Computed values

Within r2SCAN meta-GGA, the (010) surface of Tl2Sb2O(PO4)2 (P21/c) is found to have a surface energy σ of 0.17 J/m^2.
The (10-12) surface of Rb2KAg9Au6 (P6/mmm) was studied in r2SCAN meta-GGA, where its surface energy σ equals 0.71 J/m^2.
A (1 1 0)-oriented surface of GaNaCs2OS2 (P21/c) was studied in r2SCAN meta-GGA, where its surface energy σ equals 0.23 J/m^2.
A (1 0 0)-oriented surface of MgSiN2 (P41212) was studied in r2SCAN meta-GGA, where its surface energy σ equals 1.68 J/m^2.
A (1 1 2)-oriented surface of IrRhTaYSb2 (I212121) was studied in r2SCAN meta-GGA (remark: may be polar), where its surface energy σ equals 1.69 J/m^2.
A (1 0 1)-oriented surface of PbCs2Te4 (Pnma) was studied in r2SCAN+rVV10, where its surface energy σ equals 0.29 J/m^2.
Within r2SCAN meta-GGA, a (1 1 0)-oriented surface of NbLi5O5 (C2/m) is found to have a surface energy σ of 0.71 J/m^2.
A (1 0 1)-oriented surface of Cu2NaSiS2F3 (P-4) was studied in r2SCAN meta-GGA (remark: perhaps lowered by a distortion), where its surface energy σ equals 0.37 J/m^2.
A (1 0 3)-oriented surface of C11b NbSi2 was studied in r2SCAN meta-GGA, where its surface energy σ equals 1.82 J/m^2.
Within r2SCAN meta-GGA, the (10-11) surface of BaSr3In6Ga2Ge15 (R3) is found to have a surface energy σ of 0.67 J/m^2.
A (0 0 1)-oriented surface of VCs3O4 (Pmmn) was studied in r2SCAN meta-GGA, where its surface energy σ equals 0.20 J/m^2.
A (1 0 0)-oriented surface of rock salt ZrS was studied in r2SCAN meta-GGA, where its surface energy σ equals 0.23 J/m^2.
Within r2SCAN+rVV10, a (1 1 0)-oriented surface of GaIn15Zn4O4N16 (P1) is found to have a surface energy σ of 1.48 J/m^2.
The (210) surface of RhIrP (F-43m) was studied in r2SCAN meta-GGA, where its surface energy σ equals 2.16 J/m^2.
Within r2SCAN meta-GGA, a (1 0 0)-oriented surface of TiMgDy2O6 (Pm) (remark: may be polar) is found to have a surface energy σ of 0.86 J/m^2.
Within r2SCAN meta-GGA, the (100) surface of Ac2Be2O5 (C2/c) is found to have a surface energy σ of 1.11 J/m^2.
Within r2SCAN meta-GGA, a (1 1 0)-oriented surface of AlGa2Lu (Cmcm) is found to have a surface energy σ of 1.09 J/m^2.
The (11-22) surface of KLiO2 (P63/mmc) was studied in r2SCAN meta-GGA, where its surface energy σ equals 0.30 J/m^2.
A (1 0 0)-oriented surface of Sc2LaBaTlSe2S4 (Cmmm) was studied in r2SCAN meta-GGA, where its surface energy σ equals 0.24 J/m^2.
A (1 0 1)-oriented surface of Ti5Zr3Bi8O28 (P1) was studied in r2SCAN meta-GGA, where its surface energy σ equals 0.83 J/m^2.
Within r2SCAN meta-GGA, the (01-12) surface of Cs2GeH3 (P3m1) is found to have a surface energy σ of 0.08 J/m^2.
A (0 0 1)-oriented surface of NiScHo (Pnma) (without spin polarization) was studied in r2SCAN meta-GGA, where its surface energy σ equals 1.23 J/m^2.
Within r2SCAN+rVV10, a (1 1 0)-oriented surface of Ga2CuTi10Sb5 (Cm) is found to have a surface energy σ of 1.75 J/m^2.
Within r2SCAN meta-GGA, a (10-11)-oriented surface of Ni8MnY3 (R3m) is found to have a surface energy σ of 1.73 J/m^2.